DFT results

At the r²SCAN level, dicobalt carbide (Pnnm, orthorhombic) shows a formation energy from the elements of 0.25 eV per atom. As measured, it has a formation enthalpy of 16.8 kJ/mol (298 K). At the QSGW with the vertex level, SrTl2Te2 (R-3m, rhombohedral) shows a vertex-corrected QSGW band gap of 1.91 eV and a lowest direct QP bandgap (QSGW incl. vertex correction) of 2.34 eV. According to r2SCAN+U, MoCs3O4 (P-1, triclinic) has a V/N of 22.7 Å^3/atom. According to Meep, on r2SCAN, Sr2AuSi3 (Fmmm) has a wire-grid ER (365 nm) of 30.8 dB and a TM transmittance of the wire grid at 365 nm of 65 %. According to r2SCANh, Zn10Ge4Si5P16Te4 (I-4) has a computed band gap of 1.82 eV. According to r2SCAN+U, dimolybdenum trioxide (P-31c, trigonal) has a formation energy from the elements of -1.88 eV per atom. According to r²SCAN, the (110) facet of cubic dicalcium silicide has a surface formation energy of 0.73 J/m^2. According to r²SCAN, Rh2ReHf3 (P4/mmm, tetragonal) has a formation energy from the elements of -0.82 eV per atom. At the r²SCAN level, the (11-20) surface of InGa3N4 (P63mc) shows a surface formation energy of 1.76 J/m^2. At the r²SCAN level, orthorhombic Y2W3O12 (Pbcn) shows a computed band gap of 5.10 eV. At the r²SCAN level, CsRb5BaSi8O20 (Cm) shows a formation energy from the elements of -2.78 eV per atom. According to r²SCAN, NbMgBa2O6 (Fm-3m, cubic) has a formation energy from the elements of -2.94 eV per atom.